First-principles data

CH3_ads on molybdenum (110) / detailed balance with unit sticking on RPBE//rev-vdW-DF2 (remark: the same calculation in rev-vdW-DF2 missed its lab check on binding energies) / log10 of the desorption rate constant in s⁻¹ (200 °C) -4.3 / log10 of the desorption rate constant in s⁻¹ (300 °C) -0.7 / log10 of the desorption rate constant in s⁻¹ (400 °C) 1.9
SiF3N(CH3)2/C54-TiSi2(131) (Si/Ti-terminated, axis convention a < b < c) / detailed balance with unit sticking on optB88-vdW//rev-vdW-DF2 (remark: the same calculation in rev-vdW-DF2 missed its lab check on binding energies) / log10 of the desorption rate constant in s⁻¹ (200 °C) 6.0 / log10 of the desorption rate constant in s⁻¹ (300 °C) 8.1 / log10 of the desorption rate constant in s⁻¹ (400 °C) 9.5
Ru(cod)(CO)3 adsorbed on Ru(0001), cod: 1,5-cyclooctadiene / detailed balance with unit sticking on r²SCAN+rVV10//rev-vdW-DF2 (remark: the same calculation in rev-vdW-DF2 missed its lab check on binding energies; a ligand is bound by another atom than usual) / log10 of the desorption rate constant in s⁻¹ (200 °C) -30.4 / log10 of the desorption rate constant in s⁻¹ (300 °C) -21.5 / log10 of the desorption rate constant in s⁻¹ (400 °C) -15.3
adsorbed MoO2 on silicon-terminated MoSi2(10-11) (hexagonal polymorph) / detailed balance with unit sticking on rev-vdW-DF2 (remark: this method missed its lab check on binding energies) / log10 of the desorption rate constant in s⁻¹ (200 °C) -44.3 / log10 of the desorption rate constant in s⁻¹ (300 °C) -33.3 / log10 of the desorption rate constant in s⁻¹ (400 °C) -25.6